Simulation summary

formula & symmetry & case & theory & remark & result \\
\hline
a-Al₂O₃ on a-InGa₃Zn₂O₈ & - & In atom (bonded to 7 O at 2.19 to 2.47 Å; bonded to the added O; 5.4 Å into the amorphous InGa3Zn2O8 from the other interface) at interstitial O (charge -2; 6.5 Å into the amorphous InGa3Zn2O8 from the interface) in a stack & r2SCAN ΔSCF on HSE06 geometries & atoms' shifts narrowly missed their lab check; one small model of the interface; includes a wider rearrangement of the stack; atoms move off their sites & In 3d CLS vs. mean BE inside defect-free a-InGa₃Zn₂O₈ -0.29 eV \\
a-InGaZnO₄ & - & metal with a share of the trapped electrons at an O vacancy holding one H (charge -1; with two electrons trapped on metals) & HSE06 ΔSCF on r2SCAN geometries & not checked against measurements; a learned potential made the glass; without the cell's charged background, about 0.2 eV higher per unit of positive charge; most sites may ionize in a larger cell; some sites aren't minima in HSE06; some sites include a lasting rearrangement of the glass; most sites are probably less stable than at charge +1 & site-averaged In 3d CLS in 5-fold oxygen coordination (8 sites, site BE minus mean In BE in the defect-free film) -0.50 eV \\
amorphous multicomponent oxide with In, Ga and Zn cations in a mole ratio of 1:2:1 & - & In atom (with a share of the trapped electrons; neighbours O at 2.21, 2.26 and 2.31 Å; nearest metal Zn at 2.75 Å; 1.64 Å from the defect) at an O vacancy holding one H (charge -1; as H on metal; the missing O was bonded to 1 In, 1 Ga and 1 Zn; nearest metals In at 1.6 Å, Zn at 1.9 Å, Ga at 2.1 Å, Ga at 3.1 Å and Ga at 3.3 Å) & HSE06 ΔSCF on r2SCAN geometries & not checked against measurements; a learned potential made the glass; it may ionize in a larger cell; metals trap two of the electrons, and in HSE06 such forms are almost never as stable as charge +1; includes a lasting rearrangement of the glass; without the cell's charged background, about 0.2 eV higher per unit of positive charge & In 3d binding energy relative to the average for indium in the defect-free film -0.67 eV \\
amorphous oxide of In and Zn in the atomic ratio 1:2 & - & In atom (with a share of the trapped electrons; neighbours O at 2.11, 2.21 and 2.22 Å; nearest metal Zn at 2.61 Å; 2.76 Å from the defect) at interstitial H (charge -1; as a hydroxyl; nearest metals In at 2.5 Å, In at 2.6 Å, In at 2.8 Å, In at 2.9 Å and In at 3.3 Å) & HSE06 ΔSCF on r2SCAN geometries & not checked against measurements; a learned potential made the glass; metals trap two of the electrons, and in HSE06 such forms are almost never as stable as charge +1; includes a lasting rearrangement of the glass; without the cell's charged background, about 0.2 eV higher per unit of positive charge & In 3d binding energy relative to the average for indium in the defect-free film -0.06 eV \\
amorphous In-Ga-Zn oxide (In:Ga:Zn = 10:1:1) & - & In atom (neighbours O at 2.04, 2.08, 2.18, 2.24, 2.27 and 2.53 Å; nearest metal In at 3.12 Å), defect-free, quenched sample 5 & r2SCAN ΔSCF & not checked against measurements; a learned potential made the glass & In 3d binding energy relative to the average for indium in the defect-free film -0.27 eV \\
a-In₂O₃ & - & In atom (neighbours O at 2.08, 2.11, 2.14 and 2.33 Å; H at 1.81 Å; nearest metal In at 3.28 Å; 1.81 Å from the defect) at an O vacancy holding two H (charge 0; as two H on metals; the missing O was bonded to 4 In; nearest metals In at 2.0 Å, In at 2.2 Å, In at 2.3 Å, In at 2.4 Å and In at 3.3 Å) & HSE06 ΔSCF on r2SCAN geometries & not checked against measurements; a learned potential made the glass & In 3d binding energy relative to the average for indium in the defect-free film -0.17 eV \\
amorphous oxide of In and Ga in the atomic ratio 1:5 & - & In atom (with a share of the trapped electrons; neighbours O at 2.10, 2.19, 2.23 and 2.28 Å; nearest metal Ga at 2.62 Å; 4.56 Å from the defect) at interstitial H (charge -1; as a hydroxyl; nearest metals Ga at 2.5 Å, Ga at 2.5 Å, Ga at 2.6 Å, Ga at 2.6 Å and Ga at 3.0 Å) & r2SCAN ΔSCF & not checked against measurements; a learned potential made the glass; metals trap two of the electrons, and in HSE06 such forms are almost never as stable as charge +1; without the cell's charged background, about 0.2 eV higher per unit of positive charge & In 3d binding energy relative to the average for indium in the defect-free film -0.75 eV \\
a-Al₂O₃ on a-InGaZnO₄ & - & In atom (bonded to 5 O at 2.06 to 2.22 Å; 3.3 Å from the defect's centre; 1.3 Å into the amorphous InGaZnO4 from the interface) at an O vacancy with added S (charge +2; 0.7 Å into the amorphous InGaZnO4 from the interface) in a stack & r2SCAN ΔSCF on HSE06 geometries & atoms' shifts narrowly missed their lab check; one small model of the interface; includes a wider rearrangement of the stack; atoms move off their sites & In 3d binding energy shift with respect to the same atom without the defect 0.12 eV \\
m-HfO₂ & - & In_Hf-S_O complex, charge +1, on the O site with 3 Hf at 2.04 to 2.14 Å, atom: In with 6 O at 2.05 to 2.47 Å and 1 S at 2.42 Å, part of the defect & r2SCAN ΔSCF & such values missed their lab check, which had only other elements & In 3d XPS chemical shift vs. In on the Hf site (q = -1) 0.77 eV; In 3d BE shift due to initial-state effects, relative to the In-on-Hf defect at q = -1 0.98 eV; core-hole screening contribution to the In 3d binding-energy shift with respect to substitutional In_Hf with charge -1 -0.21 eV \\
amorphous In-Zn oxide (In:Zn = 2:1) & - & In atom (with a share of the trapped electrons; neighbours O at 2.14, 2.15, 2.18 and 2.39 Å; nearest metal In at 2.98 Å; 2.41 Å from the defect) at interstitial H (charge -1; as a hydroxyl; nearest metals In at 2.4 Å, In at 2.5 Å, Zn at 2.6 Å, In at 2.7 Å and In at 2.8 Å) & r2SCAN ΔSCF & not checked against measurements; a learned potential made the glass; it may ionize in a larger cell; metals trap two of the electrons, and in HSE06 such forms are almost never as stable as charge +1; includes a lasting rearrangement of the glass; without the cell's charged background, about 0.2 eV higher per unit of positive charge & In 3d binding energy relative to the average for indium in the defect-free film -0.25 eV \\
amorphous multicomponent oxide with In, Ga and Zn cations in a mole ratio of 5:1:3 & - & In atom (with a share of the trapped electrons; neighbours O at 2.15, 2.17, 2.26 and 2.60 Å; nearest metal Zn at 2.61 Å; 3.01 Å from the defect) at interstitial H (charge -1; as a hydroxyl; nearest metals Zn at 2.4 Å, Zn at 2.5 Å, In at 2.7 Å, In at 3.0 Å and Zn at 3.1 Å) & LAK ΔSCF on r2SCAN geometries & not checked against measurements; a learned potential made the glass; it may ionize in a larger cell; metals trap two of the electrons, and in HSE06 such forms are almost never as stable as charge +1; without the cell's charged background, about 0.2 eV higher per unit of positive charge & In 3d binding energy relative to the average for indium in the defect-free film -0.98 eV \\
amorphous In-Zn oxide (In:Zn = 1:3) & - & In atom (with a share of the trapped electrons; neighbours O at 2.20, 2.28, 2.29 and 2.31 Å; nearest metal Zn at 2.73 Å; 1.7 Å from the defect) at an O vacancy with one H 3.4 Å away (charge -1; as H on metal; the missing O was bonded to 3 In and 1 Zn; the metals nearest to the vacant site are In at 1.7 Å, Zn at 2.0 Å, Zn at 2.2 Å, Zn at 2.7 Å and Zn at 3.0 Å) & HSE06 ΔSCF on r2SCAN geometries & not checked against measurements; a learned potential made the glass; it may ionize in a larger cell; metals trap two of the electrons, and in HSE06 such forms are almost never as stable as charge +1; without the cell's charged background, about 0.2 eV higher per unit of positive charge & In 3d binding energy relative to the average for indium in the defect-free film -0.38 eV \\
amorphous In-Ga oxide (In:Ga = 1:2) & - & In atom (with a share of the trapped electrons; neighbours O at 2.18, 2.21, 2.25 and 2.56 Å; nearest metal In at 3.06 Å; 3.71 Å from the defect) at interstitial H (charge -1; as a hydroxyl; nearest metals Ga at 2.4 Å, In at 2.8 Å, Ga at 2.9 Å, Ga at 3.1 Å and Ga at 3.4 Å) & HSE06 ΔSCF on r2SCAN geometries & not checked against measurements; a learned potential made the glass; metals trap two of the electrons, and in HSE06 such forms are almost never as stable as charge +1; without the cell's charged background, about 0.2 eV higher per unit of positive charge & In 3d binding energy relative to the average for indium in the defect-free film -0.52 eV \\
zinc-blende InP & F-43m & P on In's site next to Se on P's site, charge +1, atom: In with 3 P at 2.52 to 2.55 Å and 1 Se at 2.62 Å, 2.6 Å from the defect & r2SCAN ΔSCF & such values missed their lab check, which had only other elements; one k-point can split like atoms by about 0.3 eV & ΔEB(In 3d) relative to the perfect crystal 0.30 eV; initial-state In 3d binding-energy shift with respect to the pristine crystal 0.27 eV; final-state contribution to the In 3d core-level shift relative to the perfect crystal 0.03 eV \\
amorphous In-Ga-Zn oxide (In:Ga:Zn = 3:2:1) & - & In atom (with a share of the trapped electrons; neighbours O at 2.15, 2.25, 2.27, 2.42 and 2.46 Å; nearest metal Ga at 2.98 Å; 1.86 Å from the defect) at an O vacancy (charge 0; the missing O was bonded to 2 In and 1 Ga; nearest metals In at 1.7 Å, In at 1.9 Å, Ga at 2.6 Å, Ga at 3.1 Å and Ga at 3.4 Å) & r2SCAN ΔSCF & not checked against measurements; a learned potential made the glass & In 3d binding energy relative to the average for indium in the defect-free film -0.39 eV \\
amorphous multicomponent oxide with In, Ga and Zn cations in a mole ratio of 5:1:6 & - & In atom (neighbours O at 2.01, 2.06, 2.11 and 2.16 Å; nearest metal Zn at 2.92 Å; 2.59 Å from the defect) at an O vacancy (charge +2; the missing O was bonded to 2 In and 1 Ga; nearest metals Ga at 1.8 Å, In at 2.4 Å, In at 2.6 Å, Zn at 3.2 Å and In at 3.5 Å) & LAK ΔSCF on r2SCAN geometries & not checked against measurements; a learned potential made the glass; without the cell's charged background, about 0.2 eV higher per unit of positive charge & In 3d binding energy relative to the average for indium in the defect-free film 0.64 eV \\
amorphous multicomponent oxide with In, Ga and Zn cations in a mole ratio of 2:3:1 & - & In atom (with a share of the trapped electrons; neighbours O at 2.18, 2.20, 2.28, 2.45 and 2.45 Å; nearest metal Ga at 2.65 Å; 4.14 Å from the defect) at interstitial H (charge -1; as a hydroxyl; nearest metals Ga at 2.4 Å, Zn at 2.6 Å, In at 2.8 Å, Ga at 3.0 Å and Ga at 3.1 Å) & HSE06 ΔSCF on r2SCAN geometries & not checked against measurements; a learned potential made the glass; metals trap two of the electrons, and in HSE06 such forms are almost never as stable as charge +1; includes a lasting rearrangement of the glass; without the cell's charged background, about 0.2 eV higher per unit of positive charge & In 3d binding energy relative to the average for indium in the defect-free film -0.12 eV \\
a-SiO₂ on a-InGaZnO₄ & - & In atom (bonded to 5 O at 2.00 to 2.47 Å and 1 S at 2.60 Å; bonded to the added S; 0.3 Å into the amorphous SiO2 from the interface) at an O vacancy with added S (charge 0; 0.7 Å into the amorphous InGaZnO4 from the interface) in a stack & HSE06 ΔSCF & atoms' shifts narrowly missed their lab check; one small model of the interface; includes this model's interface dipole & In 3d CLS vs. mean BE inside defect-free a-InGaZnO₄ 0.01 eV \\
amorphous multicomponent oxide with In, Ga and Zn cations in a mole ratio of 2:1:2 & - & In atom (with a share of the trapped electrons; neighbours O at 2.19, 2.19, 2.25 and 2.29 Å; nearest metal In at 2.85 Å; 1.97 Å from the defect) at an O vacancy holding one H (charge -1; as H on metal; the missing O was bonded to 2 In and 2 Zn; nearest metals In at 2.0 Å, Zn at 2.0 Å, In at 2.1 Å, Zn at 2.3 Å and Ga at 3.4 Å) & r2SCAN ΔSCF & not checked against measurements; a learned potential made the glass; it may ionize in a larger cell; metals trap two of the electrons, and in HSE06 such forms are almost never as stable as charge +1; without the cell's charged background, about 0.2 eV higher per unit of positive charge & In 3d binding energy relative to the average for indium in the defect-free film -0.44 eV \\
amorphous multicomponent oxide with In, Ga and Zn cations in a mole ratio of 1:3:2 & - & In atom (with a share of the trapped electrons; neighbours O at 2.06, 2.24 and 2.30 Å; nearest metal In at 2.91 Å; 1.34 Å from the defect) at an O vacancy (charge 0; the missing O was bonded to 2 In and 1 Ga; nearest metals In at 1.3 Å, In at 1.8 Å, Ga at 2.9 Å, Zn at 3.3 Å and Zn at 3.5 Å) & r2SCAN ΔSCF & not checked against measurements; a learned potential made the glass & In 3d binding energy relative to the average for indium in the defect-free film -0.22 eV \\